NiAuAl2 (R3m) by PBEsol+DMFT → computed band gap 0.00 eV
Ag2AsS3 (Imm2) by TM (remark: doubtful: it relaxed to a cell whose proportions differ from the given one's by over 8%) → volume per atom 21.7 Å^3/atom